Calculated properties

| Formula | Space group | System | Functional | Calculated band-gap energy [eV] |
|---|---|---|---|---|
| rhombohedral Pb2Mn3Ge2O12 | R-3 | - | DFT-HSE06 | 0.47 |
| monoclinic BiAsO3 | P2_1/m | - | DFT-HSE06 | 3.25 |
| monoclinic gold trichloride | P2_1/c | - | r2SCAN+D4 | 1.43 |
| K2MoBr4F2 | I4/mmm | - | DFT-HSE06 | 1.80 |
| Ba3Hf2O7 | I4/mmm | no spin | DFT-HSE06 | 5.18 |
| hexagonal Si2BON3 | P6_1 | - | DFT-r2SCAN | 5.24 |
| trigonal TlCu3Se2 | P-3m1 | - | DFT-r2SCAN | 0.92 |
| layered LiCrO2 | R-3m | - | r2SCANh | 4.43 |
| CuGaGeS4 | I-4 | - | DFT-HSE06 | 2.88 |
| cubic Y3NF6 | Fd-3m | - | DFT-HSE06 | 4.44 |
| tetragonal cesium calcium chloride | I4/mcm | - | DD-RSH-CAM with spin-orbit coupling | 8.95 |
| orthorhombic Cs2MnV2O6Cl2 | Cmm2 | - | r2SCAN+U | 2.26 |